First-principles data

| Compound | System | Functional | Δz of F from the topmost clean-surface atoms (positive outward) [Å] | d_min(F–Si) [Å] | Bader charge of the fluorine atom [e] |
|---|---|---|---|---|---|
| fluorine atom adsorbed on the Si termination of PtSi(011) | with b < a < c, F loading of 1.3 atoms/nm², in its most stable site | rev-vdW-DF2 | 1.49 | 1.62 | -0.84 |